DFT results

| Formula | Symmetry | System | Method | Remark | Result |
|---|---|---|---|---|---|
| intermetallic FeRuCo8Cu6 | Fmmm | - | SOGGA | - | DOS near EF (about ±0.4 eV) 1.090 states/eV per atom; near-EF spin polarization -51.99 %; largest atomic spin magnetic moment 2.720 Bohr magnetons |
| Zr3N | R-3c | neutral B interstitial, 32-atom cell | MS0 | - | DOS near EF (about ±0.4 eV) 0.709 states/eV per atom |
| intermetallic ScRu4Sn6(001) slab | I-42m | 4.9 Å thick film | LDA | doubtful: it includes the strain energy of another functional's geometry | E_surf 1.71 J/m² |
| intermetallic Fe5Pd7(100) slab | C2/m | 6.6 Å thick film | PBEsol | - | DOS near EF (about ±0.2 eV) 0.972 states/eV per atom; near-EF spin polarization -55.95 %; largest atomic spin magnetic moment 3.204 Bohr magnetons |
| titanium tantalum nitride (Ti4TaN4) | I4/m | (100) slab, 10.0 Å thick film | HISS | - | WF 2.81 eV |
| vanadium nickel germanide (VNi2Ge) | - | film, in (010) orientation,, thickness ≈ 8 Å, indices referred to the ordered cell | PBEsol | - | lattice constant a 5.031 Å; b-axis lattice constant 5.191 Å; mean distance to the closest neighbouring atom 2.378 Å; geometric thickness (center to center of the outermost atoms) 6.114 Å |
| Ti3Cu3O | Fd-3m | Bi substituting for Ti, 1 in 12 | PBEsol | - | substitution energy E_sub 2.23 eV |
| zirconium tungsten vanadium carbide (Zr2WVC4) | R3m | (11-20) slab, 6.3 Å thick film | HSE12s | - | WF 3.58 eV |
| intermetallic Hf2NbGa | - | film, in (110) orientation,, approximately 7 Å thick, with Al on the outermost Ga sites | r²SCAN | - | DOS near EF (about ±0.2 eV) 1.030 states/eV per atom |
| intermetallic MnCo4Pd(110) slab | P2/m | 8.9 Å thick film | r²SCAN | - | DOS near EF (about ±0.2 eV) 0.669 states/eV per atom; near-EF spin polarization -61.05 %; largest atomic spin magnetic moment 4.149 Bohr magnetons |
| ScTlGeBr6 | P312 | (11-20) surface, 7.0 Å film | HISS+SOC | - | computed smallest valence-to-conduction band gap at the same k-point 4.259 eV |
| magnesium cadmium telluride (MgCd3Te4) | I-42m | neutral magnesium-site vacancy (V_Mg), 40-atom supercell | r²SCAN | - | computed largest gap near EF 1.580 eV; computed HOMO-LUMO energy gap ΔEHL 0.000 eV |
| cesium lead selenide (CsPbSe3) | P-1 | - | r²SCAN | - | CBM effective mass 0.45 m_0 |
| intermetallic BaCa2Mg2Sn2 | R-3m | zinc incorporated on the magnesium sublattice (Zn_Mg), 1 of 8 replaced | HSE06 | - | substitution energy E_sub -0.01 eV |
| ZrPt2S2Se4 | Cm | atomically thin sheet, 1 ML | r2SCAN+D3(BJ) | - | ΔEf -0.75 eV per atom |
| InGaNAs | Cm | - | r²SCAN | - | lattice constant a 13.83 Å; b-axis lattice constant 3.731 Å; lattice parameter c 6.548 Å |
| BaRh2Zn2 | I4/mmm | (100) surface, 6.7 Å film | HISS | doubtful: it includes the strain energy of another functional's geometry | E_surf 1.10 J/m² |
| Ba2Pd6AlSb | R-3m | (11-20) surface, 6.8 Å film | PBEsol | - | computed band-gap energy 0.00 eV |
| yttrium germanide (YGe) | I41/amd | - | PBEsol | - | DOS near EF (about ±0.2 eV) 0.682 states/eV per atom |
| intermetallic YPt2Cu | I4/mmm | - | MACE-MPA-0 (machine-learned potential) | - | cell volume per atom 17.3 Å^3/atom |
| intermetallic La5Ag4(010) slab | C2/m | 8.0 Å thick film | HSE03 | - | computed band-gap energy 0.00 eV |
| ZrSn4S10 | C2/m | - | r2SCAN+D3(BJ)-ATM | - | ΔEf -0.82 eV per atom |
| Al8C3N4 | R-3m | chlorine incorporated on the nitrogen sublattice (Cl_N) (site 2 of 2), 1 of 12 replaced | r2SCAN+D4 | - | substitution energy E_sub 5.53 eV |
| intermetallic Ir2Rh(001) slab | Immm | 4.0 Å thick film | optB86b-vdW | - | WF 5.14 eV |